Simulation summary

crystal & symmetry & case & measured & theory & result \\
\hline
CdMgSe$_{2}$ & P3m1, #156 & - & - & PET-OMAD-S (machine-learned potential) & elastic constant C44 11.09 GPa; Poisson's ratio (Hill average) 0.377; longitudinal speed of sound in a polycrystal 3.779 km/s; transverse speed of sound in a polycrystal 1.679 km/s; elastic Debye temperature 187.6 K \\
stishovite (silicon(IV) oxide) & - & 8 GPa & SiO2 (amorphous): electron mass 0.5 m_e (film, tunnelling effective mass, thermally grown thin oxide, Fowler-Nordheim tunnelling) & DFT (PBE) & mean electron effective mass 0.49 electron masses \\